{"compound": "Sr2RhAl", "space_group": "R3m", "method": "LDA", "incompressibility [GPa]": 34}
{"compound": "TaCoNiTi", "space_group": "F-43m", "method": "PBEsol", "incompressibility [GPa]": 203}
{"compound": "Cs2PbCl5Br", "space_group": "I4mm", "method": "PBEsol", "incompressibility [GPa]": 11}
{"compound": "Bi3Sb2Se2", "space_group": "C2/m", "method": "PET-OMAD-S (machine-learned potential)", "incompressibility [GPa]": 44}
{"compound": "ZrTiNi2Ge4", "space_group": "P4mm", "method": "SevenNet-l3i5 (machine-learned potential)", "incompressibility [GPa]": 126}
{"compound": "Zr6C", "space_group": "P-31m", "method": "PBEsol", "incompressibility [GPa]": 107}
{"compound": "PtSi", "space_group": "P63/mmc", "system": "on the lattice of PtGe", "method": "PBEsol", "incompressibility [GPa]": 134}
{"compound": "Mo4Al3", "space_group": "Fmmm", "method": "PBEsol", "incompressibility [GPa]": 199}
{"compound": "FePTe", "space_group": "P2_1/c", "method": "PBEsol", "incompressibility [GPa]": 144}
{"compound": "Ta3Cu4", "space_group": "I4/mmm", "method": "MACE-MPA-0 (machine-learned potential)", "incompressibility [GPa]": 161}
{"compound": "Mg2Sc2Co", "space_group": "I4/mmm", "method": "PET-OMat-S (machine-learned potential)", "incompressibility [GPa]": 52}
{"compound": "ordered SnS0.25Te0.75", "space_group": "R3m", "method": "r²SCAN", "incompressibility [GPa]": 18}
{"compound": "Zr3PtPdNiGa3", "space_group": "P-62m", "method": "MACE-MPA-0 (machine-learned potential)", "incompressibility [GPa]": 136}
{"compound": "NbMnPd6", "space_group": "P4/mmm", "system": "at 10 GPa", "method": "r²SCAN", "incompressibility [GPa]": 235}
{"compound": "AgLi2IrH6", "space_group": "P-3m1", "method": "SG4", "incompressibility [GPa]": 36}
{"compound": "BaSrPb", "space_group": "P4/nmm", "system": "using the BaCaPb cell parameters", "method": "r²SCAN", "incompressibility [GPa]": 32}
{"compound": "gamma-CuTi-type TiAg", "method": "r²SCAN", "incompressibility [GPa]": 115}
{"compound": "FeCo3Pd", "space_group": "P-1", "system": "P-1-type order, 62% pairs of dissimilar atoms", "method": "EAM (force field)", "incompressibility [GPa]": 166}
{"compound": "CuAuInSn2", "space_group": "P3m1", "method": "PET-OMat-S (machine-learned potential)", "incompressibility [GPa]": 45}
{"compound": "MoIrAu", "space_group": "P2_1/m", "system": "using the MoIrNi cell parameters", "method": "PBEsol", "incompressibility [GPa]": 539}
{"compound": "Rh7Sn3", "space_group": "C2/m", "method": "MACE-MPA-0 (machine-learned potential)", "incompressibility [GPa]": 189}
{"compound": "UPt2Al3", "space_group": "P6/mmm", "method": "MACE-MPA-0 (machine-learned potential)", "remark": "not the ground state", "incompressibility [GPa]": 139}
{"compound": "C16H4F6P2S2", "space_group": "P-1", "method": "SevenNet-0+D3(BJ) (machine-learned potential)", "incompressibility [GPa]": 17}
{"compound": "MgScBi", "space_group": "P4/nmm", "method": "PET-OMat-S (machine-learned potential)", "incompressibility [GPa]": 41}
{"compound": "Na9AsTe3", "space_group": "Pm-3m", "method": "r²SCAN", "incompressibility [GPa]": 22}
{"compound": "CsCl-type ThBi", "method": "PBEsol", "incompressibility [GPa]": 82}
{"compound": "SrPd2CdAl", "space_group": "I-4m2", "system": "on the lattice of SrPd2GaAl", "method": "PBEsol", "incompressibility [GPa]": 105}
{"compound": "CoPt5Zn4", "space_group": "P4/mmm", "method": "MACE-MPA-0 (machine-learned potential)", "incompressibility [GPa]": 188}
{"compound": "CaPbMo2O8", "space_group": "I-4", "method": "PBEsol", "incompressibility [GPa]": 77}
{"compound": "BaZn7O8", "space_group": "P3m1", "method": "MACE-MPA-0 (machine-learned potential)", "incompressibility [GPa]": 105}
{"compound": "AgBi2F8", "space_group": "C2/m", "method": "PBEsol", "incompressibility [GPa]": 82}
{"compound": "Al7N3As3Sb", "space_group": "Imm2", "method": "PET-OMAD-S (machine-learned potential)", "incompressibility [GPa]": 103}